Calculated properties

formula	space group	theory	small-sphere absorption in water over the 400–700 nm range [μm²/μm³]	small-sphere absorption in water over the 700–1350 nm range [μm²/μm³]
Mo5SiB2 (T2)	-	r²SCAN	16	3.3
cubic TiCrMnAl	F-43m, #216	r²SCAN	11	3.2
hexagonal TbPdAl	P-62m, #189	r²SCAN	19	6.7
Ca2Rh5SnSi2	P4/mbm	r²SCAN	20	4.7